First-principles data

Al(100) + 0.8 N/nm² (adsorbed on the bare surface), surface unit cell of 1.27 nm² by r2SCAN+rVV10 (remark: a rebuilt layer, which a real surface needn't reach; from a provisional projection) -> mean ICOHP per N–Al bond for added N coordinated to 4 Al and lying more than 0.6 Å below at least one of them -5.21 eV, ICOBI_avg(N–Al) for introduced N bound to 4 Al (the highest of them more than 0.6 Å above that N) 0.57